Computed values

We ran PBEsol ΔSCF on r2SCAN+rVV10 geometries on a surface Mo atom (bonded to 10 Mo, and to O of the adsorbate; 0.4 Å above the adsorbate-free surface's top heavy atom) beside intact adsorbed MoO2Cl2 on bare Mo(110) (coverage 0.89 per nm²) (remark: its lab check passed, but had no case like this; partly dissociated, with a bond stretched by over 18%; at best metastable, as a reacted form is lower) and found that its binding energy E_b of the molybdenum 3d5/2 level with respect to the Fermi energy after calibration to one experimental line is 228.24 eV and its Mo 3d5/2 core-level shift with respect to the substrate line is 0.34 eV. We ran LAK on r2SCAN geometries on a Zn atom (bonded to 4 O; 3.24 Å from the defect) at an O vacancy holding one H (charge +1; as H on metal; the missing O was bonded to 1 In, 1 Ga and 1 Zn; nearest metals Ga at 1.5 Å, Zn at 2.4 Å, In at 3.3 Å, Zn at 3.4 Å and Zn at 3.4 Å) in underdense amorphous InGaZnO₄ of density 5.24 g/cm³ (remark: such values missed their lab check; a learned potential made the glass) and found that its ⁶⁷Zn C_Q is 28.4 MHz.